Computed values

added Ga atom in a-Si2N2O, charge state 0, ground-state site in each structural model, averaged over models by r2SCAN (remark: this method missed its lab check; a learned potential made the glass; the guest binds to a flaw of the glass in some cells; an electronic state is unsure) -> nearest-neighbor distance of Ga 1.97 angstrom